Simulation summary

Calculations on a Pd_Al center in aluminium nitride (AlN) (charge +1, spin 1, about C3v symmetry, nucleus: Al with 4 N at 1.88 to 1.98 Å, 4.82 Å from the atom with the most spin) with DFT-HSE06 yield a ²⁷Al CQ of 7.23 MHz, a nuclear quadrupole coupling asymmetry η of 0.00 and a net unpaired spin inside the atomic Voronoi polyhedron of 0.001 electrons.

Calculations on Cl_O-Cl_O in alpha-aluminum(III) oxide (charge +1, spin 1/2, about C1 symmetry, nucleus: Al with 6 O at 1.93 to 2.01 Å, 2.63 Å from the atom with the most spin) with PBEsol on HSE06 geometries (remark: this charge is never the stable one) yield a ²⁷Al CQ of -3.20 MHz and a net unpaired spin inside the atomic Voronoi polyhedron of 0.137 electrons.